Computed values

Task: estimate the r2SCAN+rVV10 result for hexagonal MgSn<sub>4</sub>Sb (P6/mmm).
Answer: shear modulus 21 GPa and Young's modulus 57 GPa

Task: estimate the r2SCAN+U result for rhombohedral CsHf<sub>2</sub>V<sub>3</sub>O<sub>12</sub> (R-3c).
Answer: shear modulus 39 GPa and Young's modulus 102 GPa